Computed values

We ran DFT-LDA on Zr<sub>4</sub>Ni (No. 69) (fixed Nb<sub>4</sub>Ni cell) and found that its density of states within about 0.2 eV of the Fermi energy is 1.171 states/eV per atom. When Ga<sub>2</sub>S<sub>2</sub>Te (No. 71) is calculated with DFT-LDA, the density of states within about 0.2 eV of the Fermi energy is 0.251 states/eV per atom. We ran N12 on MnNi<sub>6</sub>Zn (No. 123) and found that its density of states within about 0.2 eV of the Fermi energy is 1.097 states/eV per atom, its spin polarization near the Fermi level is -17.70 %, its max. atomic spin moment m<sub>s</sub> is 2.953 μB, its magnetocrystalline anisotropy energy E<sub>MCA</sub> (positive favors an easy axis) is 0.017 meV per atom, its magnetocrystalline anisotropy constant K (K > 0 for an easy axis) is 0.259 MJ/m³ and its atomic orbital magnetic moment (most magnetic element) is 0.015 μB. We ran DFT-LDA on ScPtAuCu (No. 47) (under biaxial strain of +1.5% in the (001) plane) and found that its density of states within about 0.2 eV of the Fermi energy is 0.675 states/eV per atom and its mean Fermi speed is 3.792 10⁵ m/s. We ran DFT (r2SCAN) on Zr<sub>2</sub>SiC (No. 194) and found that its density of states within about 0.2 eV of the Fermi energy is 0.359 states/eV per atom. We ran vdW-DF-C09 on Ta<sub>5</sub>W<sub>3</sub> (No. 155) (+2% [0001] uniaxial strain) and found that its density of states within about 0.2 eV of the Fermi energy is 1.098 states/eV per atom. We ran DFT (PBEsol) on CeLi<sub>2</sub>In (No. 123) and found that its density of states within about 0.2 eV of the Fermi energy is 1.506 states/eV per atom, its mean Fermi speed is 2.087 10⁵ m/s, its G<sub>Hill</sub> is 26.08 GPa, its Hill Young's modulus E<sub>H</sub> is 62.07 GPa, its second-order elastic constant C<sub>11</sub> is 83.45 GPa and its second-order elastic constant C<sub>12</sub> is 5.41 GPa. When Ni<sub>7</sub>Cd (No. 225) (fixed Ni<sub>7</sub>Zn cell) is calculated with DFT (PBEsol), the density of states within about 0.2 eV of the Fermi energy is 1.258 states/eV per atom, the spin polarization near the Fermi level is -65.59 %, the G<sub>Hill</sub> is 107.9 GPa, the Hill Young's modulus E<sub>H</sub> is 286.8 GPa, the second-order elastic constant C<sub>11</sub> is 357.6 GPa and the second-order elastic constant C<sub>12</sub> is 239.2 GPa.